Simulation summary

| Formula | Space group | Method | Valence-band separation Ev1 − Ev2 within the VBM spin channel [eV] |
|---|---|---|---|
| AuVSe2 | P63/mmc, No. 194 | r2SCAN | 0.00 |
| BaGeIrO6 | P312, No. 149 | r2SCAN | 0.07 |
| RbSrFe2Br8 | P1 | r2SCAN+U+rVV10 | 0.54 |
| Tl2CuHgI6 | C2/m | r2SCAN+rVV10 | 0.31 |